We ran r2SCAN on an oxygen dopant on a fluorine site in ZnPbRb2F6 (Fm-3m) (1/24 substitution) and found that its lattice parameter a is 8.825 angstrom, its ⟨dNN⟩ at the dopant site is 2.006 angstrom and its change in cell volume per atom is -1.394 %.

When PtSn2HfSe8 (Cm) is calculated with r2SCAN+D3(BJ), the volume per atom is 25.1 Å3/atom.

When the (110) surface of Fe5CoPt4 (Pmmm) (4.3 Å film) is calculated with HSE06 (remark: doubtful: it includes the strain energy of another functional's geometry), the surface energy γ is 1.61 J/m^2.

When Nb substituting for V in V2W3N5 (P-6m2) (1 in 8) is calculated with HSE06 (remark: doubtful: the cells may differ in a second way, such as a distortion that only some of them made, so their differences needn't come from the stated change), the mean density of states in a window of roughly ±0.4 eV centred on EF is 0.286 states/eV per atom.